{"compound": "polar Pca2₁ ZrO₂ containing La on 6.25% of cation sites together with compensating O-site vacancies on 1.56% of O sites", "system": "(111) film biaxially strained by -2%, one Zr₃₀La₂O₆₃ SQS, P reversal in 32 f.u., lowest path found, path unconstrained", "method": "LDA", "remark": "not checked against measurements", "switching barrier [meV per formula unit]": 28.9}
{"compound": "Hf₀.₅Zr₀.₅O₂:(La,F) in the polar Pca2₁ phase, 3.12% cation-site La and 1.56% anion-site F", "system": "zero pressure, single Zr₁₆Hf₁₅LaO₆₃F SQS realization, lowest switching path found with all atoms free to move independently, 32 f.u.", "method": "r2SCAN", "remark": "not checked against measurements", "switching barrier [meV per formula unit]": 51.9}
{"compound": "polar Pca2₁ Hf₀.₇₅Zr₀.₂₅O₂ containing Sc on 12.5% of cation sites together with compensating O-site vacancies on 3.12% of O sites", "system": "zero pressure, single Hf₂₁Zr₇Sc₄O₆₂ SQS realization, lowest switching path found with all atoms free to move independently, 32 f.u.", "method": "r2SCAN", "remark": "not checked against measurements", "switching barrier [meV per formula unit]": 25.2}
{"compound": "scandium-doped wurtzite Zn₀.₆₇Mg₀.₃₃O (8.33% of the cation sites) with 4.17% compensating cation vacancies", "system": "unstressed, one Zn₂₆Mg₁₆Sc₄O₄₈ SQS, uniform polarity inversion across the flat-layer hexagonal state", "method": "LDA", "remark": "not checked against measurements", "switching barrier [meV per formula unit]": 16.0, "energy of the reversed state relative to the start, with the dopants left in place [meV per formula unit]": 11.7}